Calculated properties

According to r²SCAN, tetragonal ZnMg4La5 (space group No. 123) has a spin polarization ratio at the Fermi level of 1 %.
At the r²SCAN level, Au2Zn2In (space group P4/mbm) shows an imaginary part of the interband dielectric function at 0.5 eV of 152, an imaginary part of the interband dielectric function at 0.75 eV of 78, an imaginary part of the interband dielectric function at 1 eV of 54, an imaginary part of the interband dielectric function at 1.25 eV of 48, an imaginary part of the interband dielectric function at 1.5 eV of 38 and an imaginary part of the interband dielectric function at 2 eV of 20.
According to r²SCAN + spin-orbit coupling, tetragonal Fe3MnTa4 (space group No. 123) has an orbital contribution to the Mn magnetic moment with spins oriented along the c axis of -0.004 Bohr magnetons and an orbital moment μ_L of Mn for spins parallel to the a axis of -0.009 Bohr magnetons.
At the r²SCAN+rVV10 level, hexagonal MnY6Te2 (space group No. 189) shows an avg. Bader charge (Y) of 1.07 e, an avg. Bader charge (Mn) of -2.79 e and an avg. Bader charge (Te) of -1.83 e.